First-principles data

crystal	case	theory	remark	result
ALD surface step SiH4* + I* → SiH3* + HI* on Mo(321) with 6.3 nm⁻² of preadsorbed I	surface cell area 1.11 nm²	r²SCAN+rVV10//rev-vdW-DF2	not checked against measurements; an adsorbed state may be short-lived; it may split as it lands	reaction energy for separately adsorbed reactants and products 0.73 eV
PFO(ads) → PO(ads) + F(ads) on the Co(0001) surface	-	optB88-vdW//rev-vdW-DF2	not checked against measurements	reaction energy for separately adsorbed reactants and products -0.08 eV
HfF4 (100) surface	ligand transfer F* + CH3COOH → CH3COO* + HF, which hands CH3COO to a top Hf atom (originally bonded to 6 F), 1.52 nm² surface cell	ωB97M-V//r²SCAN+rVV10	not checked against measurements; the product has a lower form	energy change of reaction, separated reactants to products after desorption -0.31 eV; energy change on desorption of the gaseous product 0.77 eV
MoBr2* dissociation to MoBr* + Br* over the hexagonal MoSi2(10-11) surface with Si termination	-	RPBE//rev-vdW-DF2	this method puts whole depositions too far uphill; the surface itself rearranges	reaction energy for separately adsorbed reactants and products -0.32 eV
Al(C2H5)F* → Al(C2H5)* + F* step on Al-terminated D0₂₃-ZrAl3(110)	-	RPBE//rev-vdW-DF2	this method puts whole depositions too far uphill	reaction energy for separately adsorbed reactants and products 0.09 eV
clean (001) facet of m-HfO2	etch step *HfBr2 + HBr(g) → *HfBr2-Br + H (on 1 O), where Br is shared with Hf (HBr splitting its H-Br bond; once the site has reacted with 2 HBr), 1.06 nm² surface cell	ωB97M-V//r²SCAN+rVV10	not checked against measurements; other bonds change too; the product isn't quite the equation's; the surface is metastable, as it has a lower form	ΔE from the separated reactants to the product -1.49 eV
Al(C2H5)3Cl* + NiCl* → Al(C2H5)2Cl* + Ni(C2H5)Cl* on Ni2Al3(10-11) (Al termination)	-	r²SCAN+rVV10//rev-vdW-DF2	this method puts whole depositions too far uphill	reaction energy for separately adsorbed reactants and products -0.38 eV
organosilicate glass (SiCOH) with one methyl group to each Si (modelled as Si22C22O33H66)	reaction Si-CH3 + HBr → Si-Br + CH4 of one molecule with one Si-CH3 bond, at one 1.84 Å bond picked as typical, with the attacked Si bonded to O at 1.63, O at 1.63, O at 1.63 and C at 1.84 Å, and the leaving C to 3 H and 1 Si at angles of 111°, 111° and 111° to the bond	PBE0-D3(BJ) on r²SCAN+rVV10 geometries	the same calculation in r2SCAN+rVV10 missed its lab check on reaction energies; the glass is a bond-switching model	energy of reaction (referenced to the free gas and pristine glass, with the byproduct desorbed to the gas phase, negative when favorable) -1.03 eV
reaction CO2* → CO* + O* on Si-terminated Mo3Si(110) precovered with 3.0 CO per nm²	surface cell area 1.35 nm²	optB88-vdW//rev-vdW-DF2	not checked against measurements	reaction energy for separately adsorbed reactants and products -1.16 eV
InF3 (01-12) surface	ligand transfer F* + BCl3 → Cl* + BFCl2, which hands Cl to a top In atom (originally bonded to 6 F; already with 2 Cl in place of as many F), 1.17 nm² surface cell	ωB97M-V//r²SCAN+rVV10	not checked against measurements; other bonds change too	ΔE from separated reactants to adsorbed products, prior to desorption -1.26 eV
La2Hf2O7 (amorphous)	reaction La-O + NH3 → La-NH2 + H-O of one molecule with one La-O bond, for one 2.43 Å bond chosen for a low-energy transition state, attacked La bonded to 5 O, leaving O bonded to 1 Hf and 2 La at 118° and 129° to that bond	PBE0-D3(BJ) on r²SCAN+rVV10 geometries	the same calculation in r2SCAN+rVV10 missed its lab check on reaction energies; a learned potential made the glass; other bonds change too; the search is unsure in glasses with a metal; the attacked bond doesn't fully break	reaction energy relative to the gas-phase molecule and the pristine glass (negative = exothermic) -0.08 eV
OH-terminated a-InGaZnO4, 6.9 OH/nm²	etch step *Zn + *OH + HF(g) + NH3(g) → *Zn-F + H2O(g) + NH3(g) (HF turning OH into H2O, with NH3 as the proton's relay, with its F going to Zn), 1.16 nm² surface cell	ωB97M-V//r²SCAN+rVV10	not checked against measurements; one patch of a glass that a learned potential made; the product is barely a minimum; the surface is metastable, as it has a lower form	ΔE from separated reactants to adsorbed products, prior to desorption -1.58 eV